Computed values

| Formula | Case | Method | Remark | Stable charge state at the a-InGaZnO₄ VBM [e] | Stable charge state with the Fermi level at the conduction band minimum of a-InGaZnO₄ [e] |
|---|---|---|---|---|---|
| O vacancy with added H near the amorphous SiO₂/amorphous InGaZnO₄ interface | 1.3 Å into the a-InGaZnO₄ from interface 1 | HISS | one site in one model; shallow levels aren't counted; the passivant doesn't stay bonded at the defect; includes a wider rearrangement of the stack | 3 | 1 |
| Fe_Ga + H near the interface of amorphous Al₂O₃ on amorphous InGaZnO₄ | 2.3 Å into the a-InGaZnO₄ from interface 1 | HISS | one site in one model; shallow levels aren't counted | 2 | 0.00 |